Simulation summary

We ran HSEsol on a nanosheet of C3NH5Cl and found that its electron affinity is 2.1 eV. We ran LAK on a nanosheet of SbScSe3 (+0.8% equibiaxial in-plane strain) (remark: doubtful) and found that its electron affinity is 5.2 eV. We ran N12-SX on a sheet of PbFI (+2% uniaxial strain in its plane, at right angles to a shortest lattice vector, other dimensions held) and found that its electron affinity is 3.8 eV. When a nanosheet of As5P is calculated with DFT (r2SCAN) (remark: doubtful: it relaxed to a cell whose proportions differ from the given one's by over 8%), the electron affinity is 3.8 eV. When a nanosheet of ordered W0.5Mo0.5S1.5Se0.5 (uniaxial strain εyy = -1%, y in-plane and ⊥ shortest lattice vector) is calculated with mTASK (remark: doubtful), the electron affinity is 3.9 eV. When a nanosheet of InS is calculated with revTPSS, the electron affinity is 4.4 eV. When a nanosheet of S2Ti (+1% equibiaxial in-plane strain) is calculated with DFT (r2SCAN), the electron affinity is 5.7 eV. We ran HSE06@PBE on a nanosheet of InSbSiTe4 (remark: doubtful) and found that its electron affinity is 4.2 eV. When a sheet of SnInScTe4 is calculated with HSEsol (remark: doubtful), the electron affinity is 4.8 eV. When a nanosheet of HfS6Sn2 is calculated with DFT-PBEsol, the electron affinity is 5.6 eV. We ran DFT (r2SCAN) on a nanosheet of Ga2InSe2Te (uniaxial strain εyy = +2%, y in-plane and ⊥ shortest lattice vector) (remark: doubtful) and found that its electron affinity is 4.0 eV. When a nanosheet of ordered SnSe0.5Te0.5 (+2.4% equibiaxial in-plane strain) is calculated with HSE12, the electron affinity is 3.4 eV. When a sheet of InSe (-0.8% uniaxial strain along a shortest lattice vector) is calculated with vdW-DF-C09, the electron affinity is 4.3 eV. We ran rSCAN on a nanosheet of I2Pb (-0.5% equibiaxial in-plane strain) and found that its electron affinity is 3.8 eV. When a nanosheet of Bi2Ge2Te5 is calculated with revTPSS, the electron affinity is 4.1 eV. When a nanosheet of ordered CdS0.5Se0.5 is calculated with WC (remark: doubtful), the electron affinity is 4.6 eV. When a nanosheet of INU is calculated with PBEsol+U, the electron affinity is 3.9 eV. We ran HSEsol on a nanosheet of BiGeScTe4 (remark: doubtful) and found that its electron affinity is 5.0 eV. We ran N12-SX on a sheet of In2Si2P3Br3 (remark: doubtful) and found that its electron affinity is 3.6 eV. We ran TASK on a nanosheet of ordered Hf0.25Zr0.25Ti0.5Se2 (uniaxial strain εyy = +0.5%, y in-plane and ⊥ shortest lattice vector) and found that its electron affinity is 5.2 eV. We ran r²SCAN+rVV10 on a nanosheet of S2Se2SnZr (+1% equibiaxial in-plane strain) (remark: doubtful) and found that its electron affinity is 6.3 eV. We ran hybrid DFT (HSE06) on a nanosheet of S2Zr and found that its electron affinity is 5.0 eV. When a nanosheet of SeSnTe (+2% equibiaxial in-plane strain) is calculated with r²SCAN+rVV10, the electron affinity is 5.7 eV. When a sheet of SnSe (+3% biaxial strain in its plane) is calculated with DFT-PBEsol, the electron affinity is 3.7 eV.